Calculated properties

Ta₂AgLaO₇ (space group I4̄m2, tetragonal)
functional: optB88-vdW
hole effective mass mh* harmonically averaged over directions: 4.016 m₀

ordered AlP₀.₇₅As₀.₂₅ (space group I4̄2m, tetragonal), +1% biaxial strain in the (001) plane, other dimensions held
functional: DFT (PBEsol)
hole effective mass mh* harmonically averaged over directions: 0.344 m₀
strain energy: 2.300 meV atom⁻¹
mean in-plane stress (negative in compression): 1.785 GPa